| Compound | Symmetry | Case | Functional | Remark | Substitution energy [eV] |
|---|---|---|---|---|---|
| tribarium silicate | P4̄3m, cubic | Al(Si), substitution level 1/4 | OFR2 | doubtful: it includes the strain energy of another functional's geometry | 2.20 |